Simulation summary

Within r²SCAN, Ti₅Ga₂C₃ (R3̄m, no. 166) is found to have an ε2 at 3 eV excluding the intraband (Drude) term of 15 and an ε2 at 5 eV excluding the intraband (Drude) term of 12.
Within r²SCAN, Mg₁₄NiZn (Amm2, no. 38) is found to have an ε2 at 0.5 eV excluding the intraband (Drude) term of 82, an ε2 at 0.75 eV excluding the intraband (Drude) term of 69, an ε2 at 1 eV excluding the intraband (Drude) term of 88, an ε2 at 1.25 eV excluding the intraband (Drude) term of 65, an ε2 at 1.5 eV excluding the intraband (Drude) term of 42 and an ε2 at 2 eV excluding the intraband (Drude) term of 17.
half-Heusler NbCoSb (F4̄3m, no. 216) was studied in r²SCAN, where its ε2 at 0.5 eV excluding the intraband (Drude) term equals 8.2, its ε2 at 0.75 eV excluding the intraband (Drude) term equals 7.7, its ε2 at 1 eV excluding the intraband (Drude) term equals 6.2, its ε2 at 1.25 eV excluding the intraband (Drude) term equals 6.7, its ε2 at 1.5 eV excluding the intraband (Drude) term equals 6.0 and its ε2 at 2 eV excluding the intraband (Drude) term equals 13.
Within r²SCAN, SrCu₆Ge₂ (P4/mmm, no. 123) is found to have an ε2 at 3 eV excluding the intraband (Drude) term of 7.8 and an ε2 at 5 eV excluding the intraband (Drude) term of 6.0.